Simulation summary

- α-Si₃N₄, Asᵢ, chemical potentials referenced to the elemental phases: HSE (remark: a lower state may be missing; not checked against measurements) E_form at the VBM (q = -1) 9.07 eV, E_form at the VBM (q = -2) 14.00 eV, E_form at the VBM (q = -3) 19.06 eV